LAK on r²SCAN geometries predicts that a Ga atom (bonded to 5 O; to 4 O without the defect; 2.47 Å from the defect) at interstitial H (charge +1; as a hydroxyl; nearest metals Ga at 2.3 Å, Ga at 2.5 Å, In at 3.2 Å, Ga at 3.4 Å and In at 3.5 Å) in melt-quenched amorphous InGaZnO₄ (quench rate 270 K/ps) (remark: such values missed their lab check; a learned potential made the glass; includes a lasting rearrangement of the glass) has a ⁷¹Ga quadrupolar coupling constant C_Q of 20.1 MHz.